First-principles data

Formula  Symmetry  Case  Functional  Remark  Substitution energy [eV]
intermetallic Pd₂Al  Pnma  Mn incorporated on the Al sublattice (Mn(Al)), 1 of 8 replaced  r2SCAN  doubtful: it includes the strain energy of another functional's geometry  1.33